Computed values

- KCsI₂O₆ (Pm): PBE0 calculated energy band gap 4.65 eV
- Mg2Ir3Zn3 (Amm2): r2SCAN calculated energy band gap 0.00 eV
- BaCu₂P₂ (barium copper phosphide) (P4/nmm), (100) surface plane, 8.5 Å thick film: PBEsol+D3(BJ) calculated energy band gap 0.00 eV
- TaTeSe3 (Ama2): HSE06 calculated energy band gap 0.00 eV
- ScBN₂ (P3m1): HSEsol calculated energy band gap 3.07 eV
- Rh3Sn4 (R-3m), (10-11) surface, 7.0 Å film: HSE06 calculated energy band gap 0.00 eV
- La2Zr2O5Te2 (I4/mmm), (101) surface, 8.1 Å film: PBEsol calculated energy band gap 1.35 eV
- Nb2Pd (Fmmm), (100) surface, 7.2 Å film: HISS+SOC calculated energy band gap 0.00 eV
- Ta₃Mo intermetallic (Immm), (010) surface plane, 6.9 Å thick film: HSE06 calculated energy band gap 0.00 eV
- Ta₃IrRh₂ intermetallic (P4/mmm): HSE06 calculated energy band gap 0.00 eV
- Zn₃Mg₂S₄Se (Imm2): BLYP calculated energy band gap 2.42 eV
- Sr₂PdCuAs₂ (strontium palladium copper arsenide) (P-6m2), (11-20) surface plane, 4.2 Å thick film: HSEsol calculated energy band gap 0.00 eV
- BeZn2Te3, (100) film, about 8 Å thick ({110} on the underlying cubic axes), with S for the outermost Te: HISS calculated energy band gap 2.75 eV
- Al₆Ga₄P₂Sb₃As₅ (C2): TASK calculated energy band gap 1.81 eV
- ScAl₅N₆ (scandium aluminum nitride) (P31m), (10-10) surface plane, 14.3 Å thick film: r2SCAN calculated energy band gap 3.54 eV
- RuCoNiAl intermetallic, (100)-oriented film, thickness ≈ 7 Å: r2SCAN calculated energy band gap 0.00 eV